4H-SiC, substitutional lanthanum impurity at the carbon site (La_C), Wyckoff 2b site, 4-fold coordinated by Si, mean neighbour distance 1.88 Å / G0W0 from r2SCAN + r2SCAN relaxation energies (remark: less sure for a partly filled d or f shell; a charge may not be stable; an unsure finite-size correction; the host's gap may be too narrow; not converged with the cell's size; not checked against measurements) / (4+/5+) transition level above the valence band 0.23 eV
amorphous multicomponent oxide with In, Ga and Zn cations in a mole ratio of 1:1:2, O atom (bonded to 2 In, 1 Ga and 1 Zn; 3.52 Å from the defect) at an O vacancy holding one H (charge -1; as H on metal; the missing O was bonded to 2 In and 2 Zn; nearest metals Zn at 1.6 Å, In at 1.9 Å, Zn at 2.3 Å, In at 2.8 Å and Zn at 3.5 Å) / LAK on r2SCAN geometries (remark: such values missed their lab check; a learned potential made the glass; metals trap two of the electrons, and in HSE06 such forms are almost never as stable as charge +1) / ¹⁷O NMR quadrupolar coupling parameter C_Q 2.02 MHz
amorphous InGaZnO4, In atom (bonded to 5 O; to 6 O without the defect; 2.47 Å from the defect) at an O vacancy holding one H (charge -1; as H on metal; the missing O was bonded to 3 In and 1 Zn; nearest metals Zn at 1.6 Å, In at 2.0 Å, In at 2.3 Å, In at 2.5 Å and Ga at 3.6 Å) / HSE06 on r2SCAN geometries (remark: such values missed their lab check, which had only other elements; a learned potential made the glass; metals trap two of the electrons, and in HSE06 such forms are almost never as stable as charge +1) / ¹¹⁵In nuclear quadrupole coupling constant (C_Q) -222 MHz
individual Fe atom on a free-standing 1H-MoTe2 membrane with a single-atom Mo vacancy, initial adsorption site, periodic layer of 62 atoms per supercell / r2SCAN+rVV10 / highest occupied eigenvalue aligned to the electrostatic vacuum potential on the atom's side -4.75 eV / LUMO level, with the atom-side vacuum level as zero -4.35 eV
subsurface O interstitial in Rh(100), O coverage 10.4 atoms/nm² (6 per cell), most weakly bound atom at its most stable site 2.15–4.3 Å below the surface, the rest staying adsorbed / BEEF-vdW on rescaled rev-vdW-DF2 geometries (remark: the same calculation in rev-vdW-DF2 missed its lab check on pure metals; the layer reconstructs the surface, and other reconstructions may be lower) / energy difference ΔE with respect to O at the surface adsorption site 1.94 eV
hexagonal Ru (P6_3/mmc), Mn solute–vacancy exchange jump into a neighboring Ru site, 2.64 Å hop along (0.33, 0.67, 0.5) in fractional coordinates / RPBE (remark: not checked against measurements) / migration barrier 1.18 eV
freestanding (100)-oriented antipolar Pbca HfO2 thin film with a thickness of 6 cation layers, orientation given for a 10.0 × 5.2 × 5.0 Å bulk cell, 1×2 slab cell, adsorbate-free / PBEsol on r2SCAN+rVV10 geometries (remark: not checked against measurements) / surface energy γ (mean of both faces) 1.9 J/m^2 / energy above the bulk monoclinic (P21/c) polymorph 573.8 meV per cation / ΔE_bulk of the parent phase relative to the m-phase (P21/c) 42.3 meV per cation / absolute value of the vacuum-level discontinuity across the film 0.03 eV
reaction Ru(acac)2(CO)2(g) + 4/3 Al(CH3)3(g) → RuAl(s) + 1/3 Al(acac)(CH3)2(g) + 5/3 CH3CCC(CH3)O(g) + 17/6 CO(g) + 5/2 CH4(g) + 5/6 H2O(g), acac: acetylacetonate / rev-vdW-DF2 (remark: this method missed its lab check, putting depositions too far uphill) / electronic reaction energy ΔE_r 3.45 eV / Gibbs reaction energy at 200 °C, all gases at 1 bar each -1.02 eV / Gibbs reaction energy at 300 °C, all gases at 1 bar each -1.88 eV / Gibbs reaction energy at 400 °C, all gases at 1 bar each -2.72 eV
non-crystalline In-Zn oxide of metal composition In:Zn = 1:3, O atom (bonded to 2 In and 2 Zn; 2.87 Å from the defect) at an O vacancy (charge 0; the missing O was bonded to 2 In and 1 Zn; nearest metals Zn at 1.6 Å, In at 1.9 Å, In at 2.3 Å, Zn at 2.7 Å and Zn at 3.1 Å) / LAK on r2SCAN geometries (remark: such values missed their lab check; a learned potential made the glass; it may ionize in a larger cell) / ¹⁷O NMR quadrupolar coupling parameter C_Q -2.15 MHz
•Ga≡N3 defect near the interface of SiO2 on polar-face GaN, 0.7 Å into the GaN from interface 1, the Ga face, (0001), of GaN against SiO2, total charge 0, reaction: among the atoms of Ga• + HF, a step that breaks N-Ga, Ga-F and O-H and forms Ga-H, Ga-F and Ga-O / r2SCAN meta-GGA (remark: one path at one site in one model; a more direct path may be much lower; more than one step, with one saddle converged; not checked against measurements) / E_TS relative to neutral DB + HF(g) 0.45 eV
gaseous TiEt / PBE0-D3(BJ) (remark: a ground state's spin is unsure) / energy of the doublet relative to the quartet 42.9 kJ/mol
cubic Co (Fm-3m), substitutional iridium impurity (Ir_Co) / DFT (PBEsol) (remark: the same calculation in RPBE missed its lab check) / Ω_rel 4.9 Å³ / biaxial strain coefficient of the formation energy, (111) plane, tensile strain positive -106 meV/% / strain derivative of the defect formation energy under uniaxial tension along [100] -20 meV/%
gas-phase dissociative electron attachment e⁻ + Ru(CO)3(py) → Ru(CO)2(py)⁻ + CO, py: pyridine / r2SCAN-D4//ωB97X-D3(BJ) (remark: not checked against measurements) / E_th (thermochemical, 0 K) 0.60 eV
gas-phase reaction TeH(OtBu) → TeH(OH) + Me2C=CH2 / ωB97M-V//PBE0-D3(BJ) in PySCF (remark: not checked against measurements) / reaction enthalpy at 298 K 67.3 kJ mol⁻¹
an isolated pair of neutral Ar and Nb atoms, lowest electronic state found, spin-unrestricted / scalar-relativistic r2SCAN / expectation value of S² at a separation of 1.2 Å 8.76 / expectation value of S² at a separation of 1.3 Å 3.76 / expectation value of S² at a separation of 1.4 Å 8.75 / expectation value of S² at a separation of 1.5 Å 8.75 / expectation value of S² at a separation of 1.6 Å 8.76 / expectation value of S² at a separation of 1.8 Å 8.75
cubic Cu (Fm-3m), exchange of a host Cu atom with a neighboring Cu vacancy, 2.53 Å hop along (0, 0.5, 0.5) in fractional coordinates / RPBE (remark: not checked against measurements) / migration barrier 0.67 eV
gas-phase dissociation SnCl3(NHMe)⁻ → SnCl3⁻ + NHMe / ωB97M-V//ωB97X-D3(BJ) (remark: not checked against measurements) / ΔE_diss(0 K) 0.66 eV
alpha-Al2O3 (R-3c), substitutional nitrogen impurity at the oxygen site (N_O) / r2SCAN meta-GGA (remark: the spin is unsure; this charge state isn't settled) / on-site magnetic moment of N in the +4 charge state, integrated over the PAW sphere 0.46 μ_B / on-site magnetic moment of N in the +1 charge state, integrated over the PAW sphere 1.04 μ_B / on-site magnetic moment of N in the 0 charge state, integrated over the PAW sphere 0.54 μ_B
surface step H2O* + I* ⟶ HI* + OH* on RuSi(110) with the CsCl structure and mixed Ru/Si termination / harmonic transition-state theory on RPBE//rev-vdW-DF2 / base-10 logarithm of the per-site forward rate constant in s⁻¹ at 200 °C and unit coverages 1.2 / base-10 logarithm of the per-site forward rate constant in s⁻¹ at 300 °C and unit coverages 2.9 / base-10 logarithm of the per-site forward rate constant in s⁻¹ at 400 °C and unit coverages 4.2 / log10(k_rev/s⁻¹) at 300 °C, per site at unit coverages 10.8
aniline adsorbed on bare Si(100), with buckled dimers (p(2×2)), intact molecule, surface coverage 0.85 nm^-2 / RPA@PBEsol//r2SCAN+rVV10 (remark: this method missed its lab check) / E_ad (negative values indicate attraction to the surface) -2.12 eV
tetragonal (P42/nmc) phase of Hf0.5Zr0.5O2 doped with Mg on 3.12% of cation sites, with 1.56% of the O sites vacant for charge compensation, Zr16Hf15MgO63 SQS supercell, one configuration, matched to the polar phase's (111) plane at 0% biaxial strain, own lowest-energy orientation / DFT-LDA (remark: the same calculation in r2SCAN+rVV10 missed its lab check) / ΔE relative to the polar Pca2_1 film 24.3 meV per formula unit
gas-phase dissociative ionization e⁻ + Cu(acac)(NCMe) → Cu(acac) + MeCN⁺ + 2 e⁻, NCMe: acetonitrile, acac: acetylacetonato / PBE0-D3(BJ)//ωB97X-D3(BJ) (remark: not checked against measurements) / E_th (thermochemical, 0 K) 13.02 eV
Ba-doped SrTiO3 perovskite (3 Ba replacing Sr per 4 f.u.), lowest arrangement found, (111) film at +2% biaxial strain, space group Pm / DD-PBE0 on r2SCAN+rVV10 geometries (remark: not checked against measurements; for one orientation of the dopants) / computed bandgap energy 4.0 eV
surface reaction cyclo[CH2CH2CH2CH2CH2](ads) → cyclo[CH2CH2CH2CH2CH](ads) + H(ads) on Ir(211) / harmonic transition-state theory on RPBE//rev-vdW-DF2 / log10(k_rev/s⁻¹) at 300 °C, per site at unit coverages 3.7 / common logarithm of the reaction probability per molecule striking the surface from the gas at 300 °C -10.3
amorphous In-Ga-Zn oxide (In:Ga:Zn = 2:1:1), O atom (neighbours Ga at 2.01 Å (which has 5 O), In at 2.07 Å (5 O), In at 2.08 Å (6 O), Zn at 2.18 Å (5 O)), defect-free, quenched sample 2, rearranged to a lower form, 1 eV broadening, energy scale calibrated to ZnO's measured peak / r2SCAN with a full core hole (remark: not checked against measurements; a learned potential made the glass) / O K-edge absorption cross section at the 1st of 3 peaks 1.18 Mb / oxygen K-edge photoabsorption cross section at peak 2 of 3 0.75 Mb / O K-edge absorption cross section at the 3rd of 3 peaks 0.59 Mb
H⁺ release from aqueous [Mg(H2PO4)(H2O)5]⁺ to form dissolved [Mg(HPO4)(H2O)5], ligand, in any protonation state: phosphate / ωB97M-V/C-PCM//B3LYP-D4 with no outer waters and a literature proton hydration energy (remark: the same calculation in ωB97M-V/SMD missed its lab check) / pKa (25 °C) 5.5
CH2CCH adsorbed on the N termination of epsilon-TaN(10-11) / RPBE//rev-vdW-DF2 (remark: the same calculation in rev-vdW-DF2 missed its lab check) / ΔE_f [CH4(g)/H2(g) reference] 2.58 eV
perovskite SrTiO3 with 2 substitutional Gd_Sr and 1 V_Sr in 8 formula units, lowest arrangement found, stress-free, space group Pmm2, pseudocubic axes a ≤ b ≤ c / r2SCAN+rVV10 (remark: not checked against measurements; omits the quantum motion that keeps real SrTiO3 non-polar; includes local shifts around the defects) / mean Ti polar displacement ⟨u_a⟩ 0.000 angstrom / average polar displacement of Ti along b 0.000 angstrom / mean Ti polar displacement ⟨u_c⟩ 0.182 angstrom
monoclinic CuAl (C2/m), exchange of a host Cu atom with a neighboring Cu vacancy, Cu(4i) → Cu(4i), d = 2.63 Å, jump vector (-0.15, 0, -0.47) in units of a, b, c, β = 125°, nearest neighbor Al at 2.38 Å from the initial site and 2.49 Å from the final site / DFT (PBEsol) (remark: not checked against measurements) / migration barrier 0.92 eV / saddle-point energy relative to the final state of the forward jump 0.79 eV
amorphous Si3N4 film surface with NH2 and NH site densities of 4.3 and 4.3 nm⁻², respectively, reaction N-H* + Ru(dmpd)2 → N-Ru(dmpd)* + Hdmpd (Ru(dmpd)2 = bis(2,4-dimethylpentadienyl)ruthenium) at a full inhibitor layer of acetic acid (bound by AcOH + NH2* → C2H3O2* + NH3; 4.3 per nm²), 1.16 nm² periodic slab, gas held at 10 Pa / transition-state theory on optB88-vdW//r2SCAN+rVV10 (remark: not checked against measurements; a higher saddle may lie on the way; a spectator ligand has slipped on or left its metal; its edge-sharing tetrahedra may be unusually reactive; one patch of a glass that a learned potential made; the slab has a lower form; with estimated vibrations) / Arrhenius activation energy referenced to the adsorbed state at 250 °C 3.36 eV / log10 of the forward rate constant from the adsorbed state (s⁻¹) at 250 °C -19.5 / log k_b (base 10, backward reaction, s⁻¹) at 250 °C 8.7 / base-10 logarithm of the reactive sticking coefficient, 250 °C -29.6
clean Mo(110), tetrakis(dimethylamido)hafnium adsorbed on a full inhibitor layer of aniline (bound by aniline → C6H6N* + ½ H2; 2.6 per nm²), cell footprint 1.54 nm² / r2SCAN+rVV10 / interatomic distance of the closest molecule–inhibitor hydrogen–hydrogen pair 2.06 angstrom / Δz of the precursor's Hf from the undisturbed layer's top heavy atom, positive above it 4.0 angstrom / net molecular charge in the adsorbed state (Bader partitioning) 0.00 e
bare Pt(111), one impact of a neutral 4 eV Xe atom, incident at 45° from the normal, on a line that passes 1.40 Å from Pt at the top and 1.12 Å from Pt at the top, slab at 0 K / r2SCAN molecular dynamics (remark: one trajectory, not a mean) / residual kinetic energy of the retained atoms when the run ends at 509 fs 0.48 eV / potential-energy increase ΔE_p in the final frame, at 509 fs 0.66 eV / energy dissipated by the damping representing the surrounding solid by the end of the 509 fs run 0.45 eV